First-principles data

transition-state theory on optB88-vdW//r2SCAN+rVV10 gives (3-aminopropyl)triethoxysilane adsorbed on amorphous Al₂O₃ with 7.2 OH/nm² (1.11 nm² cell, gas at 10 Pa) (remark: not checked against measurements; crowded by its periodic images; one patch of a glass that a learned potential made; the slab has a lower form) a log10(θ) at adsorption-desorption equilibrium for the intact molecule, 250 °C, reactions ignored of 0.0. transition-state theory on HSE06-D3(BJ)//r2SCAN+rVV10 gives bis(ethylcyclopentadienyl)ruthenium adsorbed on a full inhibitor layer of acetylacetone (enol) (bound by Hacac + OH* → C5H7O2* + H2O; 3.3 per nm²), less one molecule per cell, on amorphous HfO2 with 6.7 OH per nm² (1.19 nm² cell, gas at 10 Pa) (remark: not checked against measurements; crowded by its periodic images; one patch of a glass that a learned potential made; with estimated vibrations) a log10(θ) at adsorption-desorption equilibrium for the intact molecule, 250 °C, reactions ignored of -6.7. transition-state theory on r2SCAN+rVV10 predicts that HfCl4 adsorbed on native-oxide model for ruthenium consisting of a disordered RuO₂ layer on Ru(0001) with 3.8 OH per square nanometre (1.57 nm² cell, gas at 10 Pa) (remark: not checked against measurements; includes a change of the surface's moments; one patch of a glass that a learned potential made) has a log10(θ) at adsorption-desorption equilibrium for the intact molecule, 250 °C, reactions ignored of 0.0. transition-state theory on rev-vdW-DF2//r2SCAN+rVV10 gives bis(cyclopentadienyl)ruthenium adsorbed on a full inhibitor layer of bis(dimethylamino)dimethylsilane (bound by SiMe2(NMe2)2 + H* → SiC4H12N* + C2H7N; 0.7 per nm²) on methylated amorphous SiO₂ as a model for SiOCH, with 2.8 Si–CH₃ nm⁻² and 1.4 OH nm⁻² (1.45 nm² cell, gas at 10 Pa) (remark: not checked against measurements; one patch of a glass that a learned potential made; the slab may have a lower form; with estimated vibrations) a log10(θ) at adsorption-desorption equilibrium for the intact molecule, 250 °C, reactions ignored of -7.7. transition-state theory on optB88-vdW//r2SCAN+rVV10 gives trimethylaluminium adsorbed on a full inhibitor layer of bis(dimethylamino)dimethylsilane (bound by SiMe2(NMe2)2 → SiC4H12N* + C2H6N*; 1.3 per nm²) on bare W(110) (1.48 nm² cell, gas at 10 Pa) (remark: not checked against measurements; with estimated vibrations) a log10(θ) at adsorption-desorption equilibrium for the intact molecule, 250 °C, reactions ignored of -6.9. transition-state theory on rev-vdW-DF2//r2SCAN+rVV10 predicts that MoO2Cl2 adsorbed on a full inhibitor layer of methanethiol (bound by MeSH → CH3S* + ½ H2; 7.8 per nm²) on clean Mo(110) (1.54 nm² cell, gas at 10 Pa) (remark: not checked against measurements; the adsorbed precursor is ionized, so this holds only at about one per cell; with estimated vibrations) has a log10(θ) at adsorption-desorption equilibrium for the intact molecule, 400 °C, reactions ignored of -6.0. transition-state theory on optB88-vdW//r2SCAN+rVV10 predicts that tricarbonyl(cycloheptatriene)molybdenum adsorbed on a full inhibitor layer of acetylacetone (enol) (bound by Hacac + NH2* → C5H7O2* + NH3; 3.4 per nm²), less one molecule per cell, on amorphous Si₃N₄ with surface densities of 4.3 NH₂ and 4.3 NH per nm² (1.16 nm² cell, gas at 10 Pa) (remark: not checked against measurements; one patch of a glass that a learned potential made; the slab has a lower form; with estimated vibrations) has a log10(θ) at adsorption-desorption equilibrium for the intact molecule, 250 °C, reactions ignored of -4.7. transition-state theory on r2SCAN+rVV10 gives HfCl4 adsorbed on a full inhibitor layer of 3-hexyne (bound by hexyne → C6H9* + ½ H2; 3.2 per nm²), less one molecule per cell, on bare Ru(0001) (1.57 nm² cell, gas at 10 Pa) (remark: not checked against measurements; it binds more strongly between the inhibitors; rates may be too high at low temperature; with estimated vibrations) a log10(θ) at adsorption-desorption equilibrium for the intact molecule, 250 °C, reactions ignored of -9.2. transition-state theory on optB88-vdW//r2SCAN+rVV10 gives tricarbonyl(2,3-dimethylbutadiene)ruthenium adsorbed on a full inhibitor layer of aniline (bound by aniline → C6H6N* + ½ H2; 4.5 per nm²), less one molecule per cell, on TiN (100), bare (1.78 nm² cell, gas at 10 Pa) (remark: not checked against measurements; with estimated vibrations) a log10(θ) at adsorption-desorption equilibrium for the intact molecule, 250 °C, reactions ignored of -8.9. transition-state theory on optB88-vdW//r2SCAN+rVV10 predicts that bis(ethylcyclopentadienyl)ruthenium adsorbed on a full inhibitor layer of bis(dimethylamino)dimethylsilane (bound by SiMe2(NMe2)2 + H* → SiC4H12N* + C2H7N; 3.1 per nm²), less one molecule per cell, on amorphous Ta₂O₅ with 4.7 OH/nm² (1.27 nm² cell, gas at 10 Pa) (remark: not checked against measurements; one patch of a glass that a learned potential made; the slab has a lower form; with estimated vibrations) has a log10(θ) at adsorption-desorption equilibrium for the intact molecule, 250 °C, reactions ignored of -5.8. transition-state theory on rev-vdW-DF2//r2SCAN+rVV10 predicts that HfCl4 adsorbed on a full inhibitor layer of 1-hexyne (bound by BuCCH → C6H9* + ½ H2; 6.1 per nm²) on clean Cu(111) (1.48 nm² cell, gas at 10 Pa) (remark: not checked against measurements; with estimated vibrations) has a log10(θ) at adsorption-desorption equilibrium for the intact molecule, 250 °C, reactions ignored of -10.7.